Calculated properties

compound; symmetry; theory; volume [Å³/atom]
rhombohedral ordered Ti0.5Hf0.5N; R-3m; TM; 10.6
monoclinic Cu2ZnGeSTe3; Cm; MACE-MPA-0 (machine-learned potential); 25.8